Computed values

According to DFT (r2SCAN), the tetragonal ordered Sn0.5Si0.5Se2(1 1 0) surface (I-4) has an ionization energy of 5.77 eV.